DFT results

At the r²SCAN+rVV10 with HSE06 band edges level, KH(100)/RbH(100) shows a valence band offset of KH with respect to RbH of -0.401 eV and a conduction band offset of KH with respect to RbH of 0.204 eV.
At the DFT-r2SCAN level, N1 Ta2 W1 (C2/m, no. 12) shows a net magnetic moment μ of 0.00 μB per atom.
According to r²SCAN+rVV10, ZnSiN2(010) on a 4H SiC(11-20) substrate has an interfacial work of separation of 4.59 J m-2, a shortest nearest-neighbor distance across the interface of 1.77 Å and an interface dipole barrier of -0.828 eV.
According to DFT-HSE06, O3 Ti1 V1 (R-3, no. 148) has a computed Eg of 1.38 eV.
According to r²SCAN+rVV10, Cu(100) on a FeNi3(100) substrate, fit 2 has an interfacial work of separation of 4.81 J m-2, a shortest nearest-neighbor distance across the interface of 2.50 Å and a contact potential difference (CPD) of -0.184 eV.
At the DFT-PBEsol level, Al3 Co1 Ni2 Y3 (P-62m, no. 189) shows a volumetric mass density of 5.52 g cm⁻³, a ΔE vs. competing phases of 11 meV atom⁻¹ and an electronic DOS g(EF) of 0.83 per eV per atom.
According to DFT-r2SCAN, Ga1 N1 Nb2 (P63/mmc, no. 194) has a V/N of 13.8 A^3/atom.
According to r²SCAN+rVV10 with HSE06 band edges, Xe(100)/B4C(010) has a valence band offset of Xe with respect to B4C of -2.08 eV and a conduction band offset of Xe with respect to B4C of 1.10 eV.
According to r²SCAN+rVV10 with HSE06 band edges, hexagonal BN(0001)/Sb2S3(100) has a valence band offset of BN with respect to Sb2S3 of -1.34 eV and a conduction band offset of BN with respect to Sb2S3 of 2.39 eV.
According to r²SCAN+rVV10 with HSE06 band edges, NaBr(100)/InN(11-20) has a valence band offset of NaBr with respect to InN of -1.92 eV and a conduction band offset of NaBr with respect to InN of 2.73 eV.
At the r²SCAN+rVV10 level, N2 Ti3 (Immm, no. 71) shows an E_form of -1.73 eV atom⁻¹.
At the r²SCAN+rVV10 level, Ti2AlC(0001) on a MgO2H2(0001) substrate, fit 2 (remark: this method failed a lab check: work of separation) shows an interfacial work of separation of 0.546 J m-2.
According to r²SCAN+rVV10, tetragonal YSi2(001) on a Pt2Si(100) substrate has an interfacial work of separation of 3.21 J m-2, a shortest nearest-neighbor distance across the interface of 2.37 Å and a contact potential difference (CPD) of -0.824 eV.
At the r²SCAN+rVV10 with HSE06 band edges level, a Mo(111)/hexagonal BN(0001) Schottky contact (remark: this method failed a lab check: a barrier's change between two metals on one substrate) shows an n-type SBH of 1.36 eV and a p-type SBH of 4.15 eV.
According to r²SCAN with HSE06 band edges, Si(001) covered by Gd3Si5 (remark: 4f levels left out) has an n-type SBH of 0.290 eV and a p-type SBH of 0.829 eV.
According to a dielectric-dependent hybrid with spin–orbit coupling, the β-(AlxGa1−x)2O3 (x = 0.25)/β-AlInxGa1−xO3 (x = 0.25) heterojunction, (−201) orientation, at the in-plane lattice constant of β-Ga2O3 has a conduction band offset of β-AlIn0.25Ga0.75O3 with respect to β-Al0.5Ga1.5O3 of 0.313 eV, a computed band gap Eg of β-Al0.5Ga1.5O3 of 5.41 eV and a computed band gap Eg of β-AlIn0.25Ga0.75O3 of 5.75 eV.
According to r²SCAN+rVV10, CaTiO3(001) on a Ga2AsP(100) [zincblende (110)] substrate has an interfacial work of separation of 1.29 J m-2, a shortest nearest-neighbor distance across the interface of 1.98 Å and an interface dipole barrier of -1.75 eV.
According to r²SCAN+rVV10 with HSE06 band edges, a Cs(110)/cubic ZnS(110) Schottky contact (remark: this method failed a lab check: a barrier's change between two metals on one substrate) has an n-type SBH of 0.543 eV and a p-type SBH of 2.86 eV.
At the HSE06 with spin–orbit coupling level, In0.25Ga0.75N/Al0.75Ga0.25N on GaN(0001) (remark: this method failed a lab check: barrier for holes) shows a valence band offset of In0.25Ga0.75N with respect to Al0.75Ga0.25N of 0.690 eV.
According to r²SCAN+rVV10 with HSE06 band edges, a ZrB12(100)/SrO(100) Schottky contact (remark: this method failed a lab check: a barrier's change between two metals on one substrate) has an n-type SBH of 0.791 eV and a p-type SBH of 3.98 eV.
At the r²SCAN+rVV10 level, the Fe(110)–MgCO3(10−14) interface (remark: this method failed a lab check: a work of adhesion's change between two substrates) shows an interfacial work of separation of 0.660 J m-2, a metal–substrate work of adhesion Wa (not exceeding 2σ_metal) of 0.658 J m-2 and an angle of contact of 140 deg.
At the DFT-r2SCAN level, ScZrTaOs3 (P4mm) shows an E_form of -0.58 eV atom⁻¹.
At the DFT-r2SCAN level, Er1 Ir6 Ta1 (P4/mmm, no. 123) shows a volumetric mass density of 20.21 g cm⁻³, a ΔE vs. competing phases of 50 meV atom⁻¹ and an electronic DOS g(EF) of 0.69 per eV per atom.
According to DFT-r2SCAN, B2 Be3 Li2 O8 Zn1 (P-4, no. 81) has a bulk modulus B0 of 194 GPa.